Simulation summary

## LaRu₂P₂ (I4/mmm, tetragonal)
r²SCAN results
volume: 17.8 Å³ per atom

## Y₂Mg₃Pd (P4/mmm, tetragonal)
GGA-PBEsol results
net moment: 0.00 μB per atom